Computed values

r2SCAN+U predicts that Ni3(BO3)2 (Pnnm) has an upper limit of the phonon spectrum of 1390 cm⁻¹, a highest long-wavelength LO phonon frequency ω<sub>LO</sub> of 1390 cm⁻¹, an arithmetic mean of the phonon frequencies of 507 cm⁻¹, a T<sub>D</sub> derived from the average phonon frequency of 972 K, a width of the widest forbidden frequency range between phonon bands of 229 cm⁻¹ and a zero-point vibrational energy (ZPVE) of 94.2 meV atom⁻¹.